Calculated properties

bond-breaking step MoO₂Br₂* → MoO₂Br* + Br* on bromine-precovered molybdenum (110), 3.6 Br nm⁻², slab area 1.12 × 10⁻¹⁴ cm² per cell by harmonic transition-state theory on r²SCAN+rVV10//rev-vdW-DF2 (remark: the same calculation in rev-vdW-DF2 missed its lab check on clean surfaces' barriers; the saddle has no imaginary mode on a rigid slab; the layer rearranges into a higher form than its reference, and a lower one may exist; may be too fast, as any rise to the separated fragments isn't counted) => log₁₀ of the reaction probability per gas-surface collision at 300 °C, without blocking by the layer 0.0
gas-phase ion-pair formation e⁻ + MoCpCl(CO)2 → MoCl(CO)2⁺ + Cp⁻ + e⁻ by B2GP-PLYP-D3(BJ)//ωB97X-D3(BJ) (remark: not checked against measurements; a ground state's spin is unsure) => 0 K thermochemical threshold energy 10.48 eV